[PBEsol] tetragonal LaB₂C₂ (P4/mbm, No. 127), substitutional phosphorus on the carbon site (PC), 25% P: a = 5.635 Å, cell length c = 3.935 Å, average distance from the dopant site to its 3 nearest neighbors = 1.870 Å, volumetric strain based on volume per atom = 10.30 %
[r2SCAN] TaNbN2 (P3m1), Mo substituting for Ta (site 3 of 3), 11.1% Mo: a = 2.956 Å, cell length c = 16.84 Å, average distance from the dopant site to its 6 nearest neighbors = 2.198 Å, volumetric strain based on volume per atom = -0.278 %
[PBE] CdZnSSe (P3m1): a = 4.089 Å, cell length c = 6.829 Å
[rVV10] monoclinic W₄SeTe₇ (Pm, No. 6): a = 6.173 Å, unit-cell parameter b = 3.565 Å, cell length c = 14.18 Å